| Formula | Space group | System | Method | Remark | Result |
|---|---|---|---|---|---|
| intermetallic MnFePtNi | Pmmm | +2.4% uniaxial strain along [100], other dimensions held | DFT (r2SCAN) | - | electronic density of states near the Fermi level (within about 0.2 eV) 0.507 states/eV per atom; mean magnitude of the group velocity on the Fermi surface 4.850 10⁵ m/s; spin polarization around the Fermi energy -41.22 %; maximum local spin moment 3.866 μB |
| Ni₂LaB₂C | I4/mmm | - | DFT (r2SCAN) | - | electronic density of states near the Fermi level (within about 0.2 eV) 0.361 states/eV per atom |
| Ga₄S₃Te₃ | C2/m | - | rVV10 | - | electronic density of states near the Fermi level (within about 0.2 eV) 0.306 states/eV per atom |
| cobalt iodide CoI₂ | P3̄m1 | at 0.5 GPa | DFT (LDA) | - | electronic density of states near the Fermi level (within about 0.2 eV) 0.770 states/eV per atom; mean magnitude of the group velocity on the Fermi surface 2.905 10⁵ m/s; spin polarization around the Fermi energy 69.00 %; maximum local spin moment 0.792 μB |
| CsCl-type RhMn | - | - | DFT (PBEsol) | - | electronic density of states near the Fermi level (within about 0.2 eV) 0.768 states/eV per atom; mean magnitude of the group velocity on the Fermi surface 4.100 10⁵ m/s; spin polarization around the Fermi energy 76.08 %; Voigt–Reuss–Hill shear modulus 95.93 GPa; Hill-averaged Young's modulus 249.3 GPa; single-crystal elastic constant C11 296.3 GPa |
| titanium niobium silicide TiNbSi₂ | Immm | -0.5% biaxial strain in the (001) plane | optB86b-vdW | - | electronic density of states near the Fermi level (within about 0.2 eV) 0.487 states/eV per atom; mean magnitude of the group velocity on the Fermi surface 5.405 10⁵ m/s |
| bismuth selenide BiSe₂ | P6₃/mmc | - | SCAN | - | electronic density of states near the Fermi level (within about 0.2 eV) 0.757 states/eV per atom |
| PbSnCTe | R3m | - | optB88-vdW | doubtful | electronic density of states near the Fermi level (within about 0.2 eV) 0.230 states/eV per atom |
| hafnium molybdenum nitride HfMoN₂ | P3m1 | on the lattice of TiMoN2 | RPBE+SOC | - | electronic density of states near the Fermi level (within about 0.2 eV) 0.363 states/eV per atom; mean magnitude of the group velocity on the Fermi surface 2.423 10⁵ m/s |
| AuCuV2Se4 | P-6m2 | at 15 GPa | DFT (r2SCAN) | - | electronic density of states near the Fermi level (within about 0.2 eV) 0.370 states/eV per atom |
| Ni₂NH | P4̄m2 | at 8 GPa | DFT (PBEsol) | doubtful | electronic density of states near the Fermi level (within about 0.2 eV) 0.219 states/eV per atom |
| niobium hydride NbH | I4/mmm | +1.5% biaxial strain in the (001) plane, other dimensions held | rSCAN | - | electronic density of states near the Fermi level (within about 0.2 eV) 0.385 states/eV per atom; mean magnitude of the group velocity on the Fermi surface 5.838 10⁵ m/s |
| HfV₂CN₂ | P3m1 | - | DFT (PBE) | - | electronic density of states near the Fermi level (within about 0.2 eV) 0.588 states/eV per atom |
| WTiS₃Se | P3m1 | - | GFN1-xTB (tight binding) | - | electronic density of states near the Fermi level (within about 0.2 eV) 0.441 states/eV per atom |
| cesium titanium bromide CsTiBr₃ | P6₃/mmc | - | PW91 | - | electronic density of states near the Fermi level (within about 0.2 eV) 0.595 states/eV per atom; spin polarization around the Fermi energy 81.89 % |
| Pt₂GeSi₂ | I4/mmm | - | DFT (r2SCAN) | - | electronic density of states near the Fermi level (within about 0.2 eV) 0.241 states/eV per atom |
| barium mercury arsenide BaHg₂As₂ | I4/mmm | +1.2% uniaxial strain along [110] | DFT (PBEsol) | - | electronic density of states near the Fermi level (within about 0.2 eV) 0.386 states/eV per atom; energy relative to the unstrained structure 0.330 meV atom⁻¹; longitudinal stress in uniaxial tension (+) or compression (−) 0.423 GPa |
| intermetallic Hf₅Co₄Ni | P4/mmm | +2% biaxial strain in the (001) plane | DFT (PBEsol) | - | electronic density of states near the Fermi level (within about 0.2 eV) 1.002 states/eV per atom; maximum local spin moment 0.000 μB; mean in-plane normal stress in the tension-positive convention 5.283 GPa |
| Co₃SeSn₂O | R3m | - | DFT (PBEsol) | - | electronic density of states near the Fermi level (within about 0.2 eV) 0.455 states/eV per atom; spin polarization around the Fermi energy 64.25 %; maximum local spin moment 0.348 μB |
| hafnium titanium silicide HfTiSi₂ | Amm2 | on the lattice of HfTiGe2 | DFT (PBE) | - | electronic density of states near the Fermi level (within about 0.2 eV) 0.521 states/eV per atom; mean magnitude of the group velocity on the Fermi surface 3.993 10⁵ m/s |
| iridium palladium silicide IrPdSi₂ | Pmn2₁ | +3% biaxial strain in the (001) plane, other dimensions held | DFT (PBE) | - | electronic density of states near the Fermi level (within about 0.2 eV) 0.198 states/eV per atom; energy relative to the unstrained structure 32.42 meV atom⁻¹; mean in-plane normal stress in the tension-positive convention 10.96 GPa |
| TlAuAsCl | P3m1 | - | DFT (r2SCAN) | - | electronic density of states near the Fermi level (within about 0.2 eV) 0.537 states/eV per atom; mean magnitude of the group velocity on the Fermi surface 3.209 10⁵ m/s |
| Ni₂OSBr₂ | Pmm2 | at 3 GPa | rev-vdW-DF2 | - | electronic density of states near the Fermi level (within about 0.2 eV) 0.481 states/eV per atom; spin polarization around the Fermi energy 17.61 %; maximum local spin moment 0.353 μB |
| zirconium silicide ZrSi | Fm3̄m | - | r²SCAN+rVV10 | - | electronic density of states near the Fermi level (within about 0.2 eV) 0.219 states/eV per atom; mean magnitude of the group velocity on the Fermi surface 4.686 10⁵ m/s; Voigt–Reuss–Hill shear modulus 50.37 GPa; Hill-averaged Young's modulus 132.3 GPa; single-crystal elastic constant C11 270.6 GPa; single-crystal elastic constant C12 41.89 GPa |